First-principles data

Calculations on the (101) surface plane of Al3BS6 (Pmn21) with r²SCAN yield a surface energy of 0.4 J/m².